Calculated properties

DFT-HSE06 predicts that monoclinic ordered K1.5Rb0.5NaIrBr6 (space group Cm, #8) (remark: doubtful: it includes the strain energy of another functional's geometry) has a mixing energy relative to Rb2NaIrBr6 and K2NaIrBr6 in the P-3m1 structure of 0.098 meV/atom.